EAM (force field) predicts that WRe (R-3m) (at 16 GPa) has an enthalpy relative to the CsCl type structure of -189.2 meV/atom.